DFT results

(101) surface of α-cristobalite SiO₂ with a single-silanol density of 4.9 nm⁻², N atom (in C4H12NO3Si; bonded to H, C and Si; accepting an H bond from O, donating an H bond to O) of the adsorbed product of the step O-SiH2(NHtBu)* + O3 → O-SiH(NHtBu)(OOOH)* (earlier: SiH2(NHtBu)2 binds at O-H and loses NHtBu as tBuNH2), adsorbate coverage of 0.61 per nm²
functional: HSE06 ΔSCF on r2SCAN+rVV10 geometries
remark: not checked against measurements; the product may have lower forms
core-level N 1s binding-energy shift (relative to N bonded to H, C and Si in gaseous SiH2(NHtBu)2): 0.71 eV